Computed values

the reaction CHC* → C2* + H* on W(110) by rev-vdW-DF2 => C-H distance in the transition state (breaking bond) 1.61 Å, magnitude of the transition state's imaginary frequency (rigid slab) 1038 cm-1, net Bader charge on the adsorbate in the transition state -1.59 e, zero-point correction to the forward barrier -0.15 eV
reaction Nb(Cp)* → Nb(cyclo[CCHCHCHCH])* + H* on Si-terminated NbSi2(10-12) by rev-vdW-DF2 (remark: the barrier may be too low, as DFT didn't follow the whole path) => C-H distance in the transition state (breaking bond) 1.71 Å, magnitude of the transition state's imaginary frequency (rigid slab) 838 cm-1, net Bader charge on the adsorbate in the transition state 0.07 e, zero-point correction to the forward barrier -0.19 eV